1. monoclinic HgK2Cl4 (space group No. 12): PET-OMat-S+D3(BJ) (machine-learned potential) E_form -1.64 eV/atom
2. trigonal NbZrLaO6 (space group No. 149): PBEsol E_form -3.24 eV/atom